Relaxed structures from a DFT study of interstitial O at the coincidence interface of Si-terminated NiSi2(111) with O-terminated α-quartz SiO2(0001)

They can include metastable forms and reference structures, such as a clean host or a free molecule. Learned potentials proposed many of the starting structures, and made any amorphous part.

A slab (Ni37O49Si94), relaxed in r2SCAN with the first 33 atoms held:
180
Lattice="9.52 3.2978 0 -7.616 6.5957 0 0 0 39.83" pbc="T T F"
Si -4.753 6.442 14.971
Si -0.022 7.899 14.964
Si -1.244 3.285 15.147
Si 3.394 4.51 15.31
O 3.27 1.289 15.575
O 0.032 6.485 15.743
O -1.68 4.636 15.944
O 0.027 9.118 16.041
O -0.311 2.35 16.1
O 2.839 5.8 16.13
O -5.038 5.407 16.185
O 3.867 3.497 16.533
Si -0.934 5.776 16.896
Si 3.783 1.877 17.036
Si 0.15 2.378 17.685
Si 2.154 5.787 17.652
Si 0.15 8.963 17.681
Si -5.512 5.615 17.757
Si 5.957 5.669 17.897
Ni -1.815 7.686 18.267
Ni 2.075 1.288 18.502
Ni 4.016 4.518 18.508
Ni 0.282 4.607 18.478
Ni 7.779 4.514 18.612
Ni 2.062 7.893 18.561
Ni -3.65 4.499 18.675
Si 0.188 0.184 19.118
Si 5.871 3.309 19.104
Si 3.953 6.721 19.136
Si 2.116 3.443 19.202
Si -1.652 3.479 19.181
Si -3.659 6.703 19.183
Si 0.157 6.785 19.164
O 6.503 5.008 6.5
O -1.652 6.474 6.521
O 3.002 8.056 6.524
O 1.882 3.206 6.596
O 7.272 3.974 7.474
O 2.555 2.159 7.624
O 3.387 6.95 7.634
O -1.047 5.503 7.659
Si 6.284 5.104 8.098
Si -2.119 6.661 8.059
Si 2.557 8.283 8.062
Si 1.563 3.323 8.177
O -3.592 6.282 8.53
O 1.03 8.225 8.509
O 0.142 2.894 8.772
O 4.917 4.626 8.77
O -2.544 2.994 8.951
O -6.206 6.034 9.013
O -1.567 7.865 8.979
O 2.236 4.484 9.079
Si -0.121 8.197 9.632
Si -1.128 3.178 9.727
Si -4.747 6.306 9.652
Si 3.678 4.712 9.795
O -0.962 4.667 10.329
O 2.783 1.158 10.361
O 7.368 3.021 10.398
O 3.722 6.162 10.5
O -4.41 5.136 10.727
O 0.256 7.022 10.683
O -1.154 2.117 10.948
O 3.826 3.551 10.916
Si -0.327 5.701 11.402
Si 3.158 2.21 11.525
Si 4.386 7.223 11.523
Si 7.899 4.006 11.573
O 0.898 5.056 12.247
O 1.782 2.585 12.302
O 9.193 3.362 12.273
O -1.567 6.126 12.335
O 3.176 7.833 12.377
O 4.253 1.545 12.492
O 5.457 6.511 12.501
O 6.705 4.223 12.655
Si 1.13 3.762 13.207
Si 2.357 8.92 13.216
Si -2.459 7.066 13.276
Si 5.921 5.347 13.523
O -0.34 3.455 13.808
O 1.263 8.058 14.029
O -3.473 6.052 14.056
O -6.124 6.485 14.112
O -1.446 7.941 14.193
O 4.627 4.77 14.31
O 2.151 3.993 14.434
O -2.619 2.597 14.682
Si -1.747 7.79 20.621
Si 0.226 4.543 20.741
Si 4.001 4.477 20.739
Si 2.102 1.248 20.754
Si 7.814 4.535 20.819
Si 2.094 7.837 20.788
Si -3.571 4.551 20.857
Ni 5.904 3.39 21.527
Ni 4.014 6.692 21.53
Ni 0.199 0.146 21.589
Ni -1.667 3.434 21.601
Ni 2.105 3.437 21.614
Ni -3.623 6.74 21.598
Ni 0.172 6.748 21.558
Si 0.214 2.331 22.329
Si 4.002 2.326 22.302
Si -5.524 5.613 22.294
Si -1.701 5.643 22.305
Si 2.083 5.643 22.285
Si 5.926 5.611 22.281
Si 0.194 8.932 22.293
Si 5.895 3.426 23.848
Si 0.193 0.138 23.902
Si -1.685 3.441 23.898
Si 2.11 3.426 23.903
Si -3.614 6.707 23.888
Si 4.006 6.711 23.858
Si 0.202 6.75 23.866
Ni 4.011 2.302 24.631
Ni -5.521 5.59 24.642
Ni -1.684 5.642 24.633
Ni 2.093 5.647 24.629
Ni 5.917 5.633 24.619
Ni 0.179 8.952 24.63
Ni 0.206 2.338 24.669
Si 4.003 4.527 25.34
Si 2.1 1.187 25.403
Si -3.593 4.532 25.404
Si 0.223 4.547 25.438
Si 7.798 4.555 25.433
Si -1.697 7.827 25.421
Si 2.077 7.833 25.415
Si 3.997 2.249 26.951
Si 0.2 2.33 26.992
Si -1.635 5.653 26.964
Si 2.195 5.693 27.047
Si 5.817 5.693 27.038
Si 0.157 8.972 26.968
Si -5.519 5.468 27.067
Ni 4.002 4.396 27.576
Ni 2.081 1.155 27.679
Ni 0.243 4.541 27.743
Ni -3.467 4.597 27.672
Ni 7.805 4.57 27.734
Ni -1.688 7.827 27.739
Ni 1.964 7.881 27.689
Si 2.125 3.38 28.43
Si 0.185 0.113 28.541
Si 5.887 3.445 28.47
Si -1.671 3.452 28.543
Si -3.607 6.735 28.517
Si 0.192 6.724 28.581
Ni 4.021 6.719 28.57
Si 3.95 4.735 29.839
Si 2.105 1.217 30.011
Si -3.742 4.453 29.971
Si 2.185 7.748 30.003
Si 7.811 4.477 30.059
Si 0.168 4.552 30.115
Si -1.756 7.854 30.112
Ni 2.112 3.454 30.65
Ni 5.807 3.483 30.707
Ni 0.201 0.123 30.811
Ni -3.673 6.691 30.805
Ni -1.712 3.39 30.855
Ni 0.158 6.739 30.876
Ni 3.908 6.746 31.085
Si 3.872 2.241 31.649
Si -1.774 5.66 31.588
Si 5.946 5.651 31.618
Si 0.109 8.949 31.59
Si 0.326 2.32 31.664
Si 1.937 5.543 31.802
Si -5.361 5.586 31.921
Ni 4.059 4.474 32.173
O -6.571 6.39 32.603
Si -1.508 2.133 33.127
Si 2.06 3.46 33.13
Si 6.348 3.588 33.15
Si -2.601 4.128 33.18
Si 4.531 6.802 33.368

A slab (Ni37O49Si94), relaxed in r2SCAN with the first 33 atoms held:
180
Lattice="9.52 3.2978 0 -7.616 6.5957 0 0 0 39.83" pbc="T T F"
Si -4.753 6.442 14.971
Si -0.022 7.899 14.964
Si -1.244 3.285 15.147
Si 3.394 4.51 15.31
O 3.27 1.289 15.575
O 0.032 6.485 15.743
O -1.68 4.636 15.944
O 0.027 9.118 16.041
O -0.311 2.35 16.1
O 2.839 5.8 16.13
O -5.038 5.407 16.185
O 3.867 3.497 16.533
Si -0.934 5.776 16.896
Si 3.783 1.877 17.036
Si 0.15 2.378 17.685
Si 2.154 5.787 17.652
Si 0.15 8.963 17.681
Si -5.512 5.615 17.757
Si 5.957 5.669 17.897
Ni -1.815 7.686 18.267
Ni 2.075 1.288 18.502
Ni 4.016 4.518 18.508
Ni 0.282 4.607 18.478
Ni 7.779 4.514 18.612
Ni 2.062 7.893 18.561
Ni -3.65 4.499 18.675
Si 0.188 0.184 19.118
Si 5.871 3.309 19.104
Si 3.953 6.721 19.136
Si 2.116 3.443 19.202
Si -1.652 3.479 19.181
Si -3.659 6.703 19.183
Si 0.157 6.785 19.164
O 6.502 5.007 6.497
O -1.654 6.469 6.518
O 2.998 8.057 6.519
O 1.878 3.208 6.591
O 7.27 3.971 7.471
O 2.552 2.16 7.617
O 3.387 6.951 7.628
O -1.049 5.5 7.657
Si 6.282 5.103 8.095
Si -2.12 6.659 8.056
Si 2.556 8.283 8.058
Si 1.56 3.323 8.173
O -3.593 6.281 8.529
O 1.031 8.222 8.509
O 0.14 2.893 8.769
O 4.914 4.625 8.766
O -2.546 2.991 8.95
O -6.207 6.035 9.008
O -1.568 7.864 8.974
O 2.234 4.483 9.075
Si -4.749 6.306 9.649
Si -0.122 8.194 9.63
Si -1.129 3.175 9.726
Si 3.675 4.712 9.792
O -0.965 4.665 10.327
O 2.782 1.159 10.357
O 7.367 3.019 10.397
O 3.719 6.163 10.495
O -4.415 5.137 10.727
O 0.253 7.02 10.681
O -1.153 2.114 10.946
O 3.824 3.551 10.913
Si -0.328 5.697 11.4
Si 3.159 2.209 11.522
Si 4.386 7.221 11.521
Si 7.901 4.002 11.571
O 0.898 5.051 12.243
O 1.785 2.582 12.304
O 9.197 3.356 12.266
O -1.566 6.121 12.337
O 3.179 7.826 12.383
O 4.257 1.542 12.485
O 5.459 6.504 12.493
O 6.71 4.22 12.658
Si 1.131 3.76 13.206
Si 2.358 8.918 13.215
Si -2.458 7.064 13.274
Si 5.923 5.345 13.522
O -0.339 3.454 13.808
O 1.262 8.058 14.028
O -3.474 6.053 14.055
O -6.124 6.485 14.111
O -1.446 7.94 14.192
O 4.628 4.77 14.31
O 2.151 3.994 14.433
O -2.619 2.599 14.679
Si -1.744 7.787 20.62
Si 0.229 4.542 20.741
Si 4.002 4.476 20.738
Si 2.103 1.245 20.754
Si 7.818 4.534 20.818
Si 2.094 7.835 20.788
Si -3.569 4.549 20.855
Ni 5.91 3.388 21.521
Ni 4.014 6.69 21.527
Ni 0.201 0.143 21.591
Ni -1.666 3.432 21.601
Ni 2.107 3.435 21.616
Ni -3.618 6.737 21.597
Ni 0.175 6.744 21.567
Si 0.215 2.329 22.33
Si 4.008 2.324 22.298
Si -5.52 5.61 22.29
Si -1.699 5.64 22.311
Si 2.086 5.639 22.293
Si 5.926 5.607 22.277
Si 0.195 8.93 22.297
Si 5.901 3.425 23.841
Si 0.195 0.131 23.902
Si -1.685 3.436 23.896
Si 2.113 3.425 23.905
Si -3.607 6.705 23.887
Si 0.2 6.742 23.876
Si 4.001 6.709 23.855
Ni 4.021 2.306 24.626
Ni -5.516 5.587 24.636
Ni -1.688 5.631 24.648
Ni 2.094 5.641 24.646
Ni 5.91 5.629 24.61
Ni 0.179 8.947 24.639
Ni 0.207 2.332 24.669
Si 2.111 1.185 25.379
Si -3.597 4.522 25.407
Si 0.223 4.54 25.444
Si 4.006 4.526 25.354
Si 7.792 4.554 25.425
Si -1.699 7.818 25.423
Si 2.086 7.83 25.417
Si 4.013 2.249 26.945
Si 0.205 2.323 26.986
Si -1.635 5.637 26.979
Si 5.812 5.69 27.026
Si 0.168 8.966 26.972
Si -5.507 5.462 27.057
Si 2.205 5.702 27.066
Ni 2.105 1.149 27.644
Ni 4.011 4.392 27.6
Ni -3.473 4.575 27.689
Ni 7.789 4.585 27.72
Ni -1.687 7.81 27.747
Ni 1.989 7.894 27.695
Ni 0.242 4.531 27.755
Si 2.122 3.39 28.428
Si 0.181 0.135 28.493
Si 5.904 3.432 28.454
Si -3.6 6.705 28.509
Si -1.678 3.452 28.569
Si 0.233 6.737 28.559
Ni 4.003 6.725 28.603
Si 2.117 1.223 29.911
Si 3.989 4.707 29.864
Si -3.765 4.455 30.015
Si 7.815 4.525 30.038
Si 0.18 4.571 30.109
Si -1.673 7.834 30.093
Si 2.308 7.832 30.085
Ni 5.863 3.435 30.7
Ni 2.078 3.459 30.674
Ni 0.229 0.23 30.763
Ni -3.607 6.671 30.803
Ni 0.256 6.779 30.839
Ni -1.743 3.443 30.897
Ni 4.052 6.678 31.137
Si 3.921 2.22 31.454
Si -1.624 5.727 31.527
Si 5.936 5.542 31.596
Si 2.094 5.657 31.594
Si 0.224 9.003 31.605
Si 0.239 2.352 31.676
Ni 3.963 4.303 32.191
Si -5.58 7.187 32.317
Si -4.808 5.061 32.395
Si -1.637 2.221 33.146
Si 2.192 2.936 33.158
Si 6.294 3.621 33.178
Si -2.168 4.444 33.372
O -3.767 4.724 33.651

A slab (Ni37O48Si94), relaxed in r2SCAN with the first 33 atoms held:
179
Lattice="9.52 3.2978 0 -7.616 6.5957 0 0 0 39.83" pbc="T T F"
Si -4.753 6.442 14.971
Si -0.022 7.899 14.964
Si -1.244 3.285 15.147
Si 3.394 4.51 15.31
O 3.27 1.289 15.575
O 0.032 6.485 15.743
O -1.68 4.636 15.944
O 0.027 9.118 16.041
O -0.311 2.35 16.1
O 2.839 5.8 16.13
O -5.038 5.407 16.185
O 3.867 3.497 16.533
Si -0.934 5.776 16.896
Si 3.783 1.877 17.036
Si 0.15 2.378 17.685
Si 2.154 5.787 17.652
Si 0.15 8.963 17.681
Si -5.512 5.615 17.757
Si 5.957 5.669 17.897
Ni -1.815 7.686 18.267
Ni 2.075 1.288 18.502
Ni 4.016 4.518 18.508
Ni 0.282 4.607 18.478
Ni 7.779 4.514 18.612
Ni 2.062 7.893 18.561
Ni -3.65 4.499 18.675
Si 0.188 0.184 19.118
Si 5.871 3.309 19.104
Si 3.953 6.721 19.136
Si 2.116 3.443 19.202
Si -1.652 3.479 19.181
Si -3.659 6.703 19.183
Si 0.157 6.785 19.164
O 6.503 5.006 6.496
O -1.653 6.473 6.516
O 3 8.057 6.518
O 1.88 3.208 6.591
O 7.272 3.972 7.47
O 2.554 2.16 7.618
O 3.389 6.953 7.628
O -1.047 5.503 7.654
Si 6.285 5.104 8.094
Si -2.118 6.662 8.055
Si 2.558 8.285 8.058
Si 1.563 3.324 8.172
O -3.59 6.283 8.529
O 1.033 8.225 8.508
O 0.143 2.895 8.769
O 4.918 4.626 8.767
O -2.543 2.994 8.947
O -6.204 6.037 9.007
O -1.565 7.867 8.973
O 2.237 4.485 9.074
Si -4.746 6.308 9.649
Si -0.12 8.197 9.63
Si -1.128 3.178 9.724
Si 3.678 4.713 9.791
O -0.964 4.668 10.326
O 2.784 1.159 10.358
O 7.37 3.021 10.397
O 3.722 6.164 10.495
O -4.413 5.138 10.726
O 0.255 7.022 10.68
O -1.154 2.118 10.945
O 3.826 3.552 10.913
Si -0.329 5.7 11.4
Si 3.159 2.211 11.523
Si 4.384 7.224 11.52
Si 7.899 4.006 11.571
O 0.896 5.054 12.245
O 1.783 2.585 12.302
O 9.193 3.364 12.273
O -1.568 6.125 12.334
O 3.173 7.833 12.375
O 4.254 1.545 12.49
O 5.454 6.511 12.499
O 6.705 4.225 12.653
Si 1.13 3.762 13.206
Si 2.356 8.921 13.214
Si -2.459 7.066 13.275
Si 5.921 5.348 13.522
O -0.339 3.455 13.809
O 1.263 8.059 14.028
O -3.473 6.053 14.056
O -6.124 6.484 14.111
O -1.445 7.94 14.193
O 4.628 4.77 14.311
O 2.152 3.994 14.432
O -2.618 2.598 14.679
Si -1.745 7.788 20.62
Si 0.228 4.544 20.742
Si 4 4.477 20.738
Si 2.102 1.248 20.754
Si 7.816 4.536 20.818
Si 2.095 7.837 20.788
Si -3.57 4.55 20.856
Ni 5.907 3.388 21.519
Ni 4.013 6.691 21.53
Ni 0.198 0.147 21.59
Ni -1.667 3.434 21.601
Ni 2.105 3.437 21.618
Ni -3.62 6.739 21.596
Ni 0.176 6.749 21.566
Si 0.213 2.332 22.333
Si 4.006 2.326 22.299
Si -5.523 5.613 22.288
Si -1.699 5.643 22.307
Si 2.085 5.641 22.296
Si 5.926 5.607 22.276
Si 0.194 8.934 22.299
Si 5.898 3.425 23.84
Si 0.191 0.138 23.902
Si -1.687 3.439 23.896
Si 2.11 3.428 23.907
Si -3.609 6.707 23.885
Si 0.201 6.749 23.875
Si 4 6.71 23.857
Ni 4.017 2.304 24.626
Ni -5.521 5.592 24.631
Ni -1.684 5.636 24.639
Ni 2.091 5.645 24.649
Ni 5.91 5.626 24.608
Ni 0.178 8.955 24.641
Ni 0.203 2.338 24.674
Si 2.106 1.188 25.383
Si -3.597 4.524 25.386
Si 4.004 4.526 25.352
Si 7.791 4.561 25.437
Si -1.698 7.823 25.423
Si 2.083 7.836 25.419
Si 0.222 4.545 25.452
Si 4.009 2.246 26.946
Si 0.2 2.333 26.994
Si -5.513 5.469 27.049
Si -1.633 5.643 26.971
Si 5.808 5.687 27.024
Si 0.167 8.979 26.977
Si 2.203 5.707 27.069
Ni 4.004 4.386 27.596
Ni 2.095 1.154 27.65
Ni -3.476 4.578 27.653
Ni 7.79 4.597 27.742
Ni -1.683 7.813 27.747
Ni 1.984 7.904 27.698
Ni 0.238 4.542 27.768
Si 2.118 3.393 28.438
Si 0.178 0.139 28.518
Si 5.9 3.437 28.46
Si -3.601 6.708 28.489
Si -1.684 3.469 28.579
Si 0.236 6.745 28.573
Ni 4.001 6.722 28.57
Si 2.117 1.225 29.922
Si -3.78 4.448 29.947
Si 3.987 4.7 29.86
Si 7.823 4.536 30.067
Si 0.187 4.578 30.127
Si -1.661 7.835 30.095
Si 2.311 7.839 30.079
Ni 5.865 3.437 30.704
Ni 2.081 3.455 30.687
Ni 0.241 0.23 30.802
Ni -3.581 6.664 30.769
Ni -1.746 3.469 30.916
Ni 0.275 6.797 30.855
Ni 4.051 6.669 31.096
Si 3.928 2.212 31.44
Si 5.931 5.562 31.616
Si 2.108 5.658 31.602
Si -1.584 5.756 31.569
Si 0.22 9.022 31.627
Si 0.239 2.349 31.715
Ni 3.97 4.297 32.2
Si -4.573 5.011 32.329
Si -5.519 7.101 32.318
Si -1.681 2.304 33.19
Si 2.217 2.886 33.16
Si 6.289 3.657 33.189
Si -2.444 4.482 33.248
